{"formula": "Sr2SnO4", "sg": "P42/ncm", "xc": "HSE06", "electronic dielectric constant": 3.49, "index of refraction (n)": 1.87, "birefringence": 0.005, "R (below Eg)": 0.092, "electronic contribution to the polarizability [Å³ per formula unit]": 11.3}
{"formula": "La2TeS2", "sg": "P-3m1", "xc": "r2SCAN and r2SCAN+rVV10", "electronic dielectric constant": 6.73, "ionic dielectric constant ε_ion": 8.09, "index of refraction (n)": 2.59, "birefringence": 0.007, "R (below Eg)": 0.197, "electronic contribution to the polarizability [Å³ per formula unit]": 23.6}
{"formula": "BaSrAuBi", "sg": "F-43m", "xc": "r2SCAN and r2SCAN+rVV10", "electronic dielectric constant": 19.0, "ionic dielectric constant ε_ion": 11.1, "index of refraction (n)": 4.36, "birefringence": 0.000, "R (below Eg)": 0.393, "electronic contribution to the polarizability [Å³ per formula unit]": 27.2}
{"formula": "Sr3Co2O4Cl2", "sg": "I4/mmm", "xc": "HSE06", "electronic dielectric constant": 3.87, "index of refraction (n)": 1.97, "birefringence": 0.057, "R (below Eg)": 0.106, "electronic contribution to the polarizability [Å³ per formula unit]": 21.0}
{"formula": "ScZrMoO6", "sg": "P42nm", "xc": "r2SCAN+U and HSE06", "electronic dielectric constant": 5.06, "ionic dielectric constant ε_ion": 72.6, "index of refraction (n)": 2.25, "birefringence": 0.060, "R (below Eg)": 0.148, "electronic contribution to the polarizability [Å³ per formula unit]": 14.9}
{"formula": "Ba2CaGa2P4", "sg": "C2/m", "xc": "r2SCAN and r2SCAN+rVV10", "electronic dielectric constant": 9.45, "ionic dielectric constant ε_ion": 9.49, "index of refraction (n)": 3.07, "birefringence": 0.309, "R (below Eg)": 0.259, "electronic contribution to the polarizability [Å³ per formula unit]": 39.2}
{"formula": "LuBiO4", "sg": "P2/c", "xc": "HSE06", "electronic dielectric constant": 5.18, "index of refraction (n)": 2.28, "birefringence": 0.111, "R (below Eg)": 0.152, "electronic contribution to the polarizability [Å³ per formula unit]": 10.5}
{"formula": "Sr4ZrN4", "sg": "P-1", "xc": "HSE06", "electronic dielectric constant": 5.26, "index of refraction (n)": 2.29, "birefringence": 0.065, "R (below Eg)": 0.154, "electronic contribution to the polarizability [Å³ per formula unit]": 24.9}
{"formula": "FeTa2S6", "sg": "Cm", "xc": "HSE06", "electronic dielectric constant": 11.0, "index of refraction (n)": 3.32, "birefringence": 1.336, "R (below Eg)": 0.288, "electronic contribution to the polarizability [Å³ per formula unit]": 30.4}
{"formula": "Ba5Dy8Zn4O21", "sg": "I4/m", "xc": "HSE06", "electronic dielectric constant": 3.98, "index of refraction (n)": 1.99, "birefringence": 0.002, "R (below Eg)": 0.110, "electronic contribution to the polarizability [Å³ per formula unit]": 64.0}
{"formula": "CsBiNb2O7", "sg": "Pmc21", "xc": "r2SCAN", "electronic dielectric constant": 4.50, "ionic dielectric constant ε_ion": 20.2, "index of refraction (n)": 2.12, "birefringence": 0.186, "R (below Eg)": 0.129, "electronic contribution to the polarizability [Å³ per formula unit]": 22.1}
{"formula": "AgB2S4O16", "sg": "P-1", "xc": "r2SCAN and HSE06", "electronic dielectric constant": 2.58, "ionic dielectric constant ε_ion": 2.54, "index of refraction (n)": 1.61, "birefringence": 0.207, "R (below Eg)": 0.054, "electronic contribution to the polarizability [Å³ per formula unit]": 24.6}
{"formula": "wurtzite LaN", "xc": "r2SCAN", "electronic dielectric constant": 6.55, "ionic dielectric constant ε_ion": 10.9, "index of refraction (n)": 2.56, "birefringence": 0.031, "R (below Eg)": 0.192, "electronic contribution to the polarizability [Å³ per formula unit]": 6.79}
{"formula": "Pr2Br5", "sg": "P21/m", "xc": "r2SCAN+rVV10 and PBEsol", "electronic dielectric constant": 6.75, "ionic dielectric constant ε_ion": 3.43, "index of refraction (n)": 2.60, "birefringence": 0.560, "R (below Eg)": 0.197, "electronic contribution to the polarizability [Å³ per formula unit]": 34.2}
{"formula": "6H-Ba3CaRu2O9", "xc": "r2SCAN and HSE06", "remark": "has imaginary modes", "electronic dielectric constant": 4.62, "ionic dielectric constant ε_ion": 19.4, "index of refraction (n)": 2.15, "birefringence": 0.140, "R (below Eg)": 0.133, "electronic contribution to the polarizability [Å³ per formula unit]": 28.8}
{"formula": "NaSi", "sg": "C2/c", "xc": "r2SCAN", "electronic dielectric constant": 7.69, "ionic dielectric constant ε_ion": 6.63, "index of refraction (n)": 2.77, "birefringence": 0.101, "R (below Eg)": 0.221, "electronic contribution to the polarizability [Å³ per formula unit]": 7.81}
{"formula": "FeB2O4", "sg": "P-1", "xc": "HSE06", "electronic dielectric constant": 3.36, "index of refraction (n)": 1.83, "birefringence": 0.050, "R (below Eg)": 0.086, "electronic contribution to the polarizability [Å³ per formula unit]": 5.96}
{"formula": "CuFeV4O12", "sg": "C2", "xc": "HSE06", "electronic dielectric constant": 5.37, "index of refraction (n)": 2.32, "birefringence": 0.152, "R (below Eg)": 0.158, "electronic contribution to the polarizability [Å³ per formula unit]": 33.8}
{"formula": "MgVO3", "sg": "Pnma", "xc": "HSE06", "electronic dielectric constant": 5.68, "index of refraction (n)": 2.38, "birefringence": 0.163, "R (below Eg)": 0.167, "electronic contribution to the polarizability [Å³ per formula unit]": 6.93}
{"formula": "C8H24FeGe4N2S10", "sg": "I-4", "xc": "HSE06", "electronic dielectric constant": 3.81, "index of refraction (n)": 1.95, "birefringence": 0.029, "R (below Eg)": 0.104, "electronic contribution to the polarizability [Å³ per formula unit]": 71.8}
{"formula": "Ba2AlSbO6", "sg": "Fm-3m", "xc": "HSE06", "electronic dielectric constant": 3.95, "index of refraction (n)": 1.99, "birefringence": 0.000, "R (below Eg)": 0.109, "electronic contribution to the polarizability [Å³ per formula unit]": 15.0}
{"formula": "BaPtAsO6", "sg": "P312", "xc": "HSE06", "electronic dielectric constant": 4.93, "index of refraction (n)": 2.22, "birefringence": 0.555, "R (below Eg)": 0.143, "electronic contribution to the polarizability [Å³ per formula unit]": 17.7}
{"formula": "K2TiS3", "sg": "C2/c", "xc": "r2SCAN and r2SCAN+rVV10", "electronic dielectric constant": 4.83, "ionic dielectric constant ε_ion": 6.68, "index of refraction (n)": 2.20, "birefringence": 0.661, "R (below Eg)": 0.140, "electronic contribution to the polarizability [Å³ per formula unit]": 20.8}
{"formula": "YInS3", "sg": "P21/m", "xc": "r2SCAN and r2SCAN+rVV10", "electronic dielectric constant": 5.26, "ionic dielectric constant ε_ion": 9.63, "index of refraction (n)": 2.29, "birefringence": 0.037, "R (below Eg)": 0.154, "electronic contribution to the polarizability [Å³ per formula unit]": 19.1}